wurtzite GaN, complex of a Fe-on-Ga substitution and a Be interstitial, charge +1, spin 2, about Cs symmetry, nucleus: Ga with 4 N at 1.94 to 1.95 Å, 2.9 Å from the atom with the most spin by r²SCAN on HSE06 geometries (remark: the isotropic part lacks core polarization; in a test radical the isotropic part was over 25% off the all-electron value) -> ⁶⁹Ga isotropic hyperfine coupling 7.41 MHz, anisotropic part (A∥ − a_iso)/2 of the ⁶⁹Ga hyperfine interaction 0.88 MHz
beta-Ga2O3 (C2/m), Li on Ga's site next to Zn on Ga's site, charge 0, spin 1/2, on the Ga site with 4 O at a mean 1.84 Å and the Ga site with 4 O at a mean 1.84 Å, about C1 symmetry, nucleus: Ga with 4 O at 1.82 to 1.87 Å, 1.87 Å from the atom with the most spin by HSE (remark: the isotropic part lacks core polarization) -> ⁶⁹Ga isotropic hyperfine coupling -75.4 MHz, anisotropic part (A∥ − a_iso)/2 of the ⁶⁹Ga hyperfine interaction 1.33 MHz